Computed values

We ran rev-vdW-DF2 on rhombohedral In6AlN6Sb (space group R3m, rhombohedral) (remark: doubtful: it includes the strain energy of another functional's geometry) and found that its ΔH_f is -0.1 eV atom⁻¹.